Formula & Space group & Case & Functional & Remark & Substitution energy [eV] \\
\hline
MAX-phase Ti$_{2}$GaC & - & substitutional tantalum on the titanium site (TaTi), site fraction 1/16 & PBEsol & - & 0.17 \\
MgZn$_{7}$O$_{8}$ & No. 12 & substitutional nickel on the zinc site (NiZn) (site 1 of 4), site fraction 1/21 & r²SCAN+rVV10 & - & 0.81 \\
Hf$_{3}$Si$_{2}$ & No. 127 & substitutional yttrium on the hafnium site (YHf) (6-fold site), site fraction 1/18 & r²SCAN & - & 0.74 \\
SrNiAs$_{2}$ & No. 15 & substitutional phosphorus on the arsenic site (PAs) (4-fold site), site fraction 1/16 & PET-OMat-S (machine-learned potential) & - & -0.12 \\
Cs$_{3}$RhF$_{6}$ & No. 148 & substitutional potassium on the cesium site (KCs) (site 1 of 2), site fraction 1/9 & WC & doubtful: it includes the strain energy of another functional's geometry & -0.21 \\
In$_{6}$GaAs$_{7}$ & No. 1 & substitutional tellurium on the arsenic site (TeAs) (site 3 of 4), site fraction 1/14 & LDA & doubtful: it includes the strain energy of another functional's geometry & 0.40 \\
cubic Laves phase NbCo$_{2}$ & - & substitutional rhodium on the cobalt site (RhCo), site fraction 1/16 & HSE06 & - & -1.05 \\
BaSrAgSb & F-43m & Bi substituting for Sb, 1 in 8 & HSE06 & - & 0.23 \\
AgBO$_{2}$ (silver metaborate) & No. 122 & substitutional hydrogen on the oxygen site (HO), site fraction 1/16 & MACE-MPA-0 (machine-learned potential) & - & 2.83 \\
LaVNiP2 & I-4m2 & Ca substituting for La, 1 in 5 & r²SCAN & - & 0.80 \\
CaMg$_{3}$C$_{4}$O$_{12}$ & No. 155 & substitutional selenium on the oxygen site (SeO) (site 2 of 3), site fraction 1/24 & SCAN+rVV10 & doubtful: it includes the strain energy of another functional's geometry & 5.83 \\
PuRuB$_{4}$ & No. 65 & substitutional scandium on the plutonium site (ScPu), site fraction 1/4 & PET-OMat-S (machine-learned potential) & not the ground state & -0.11 \\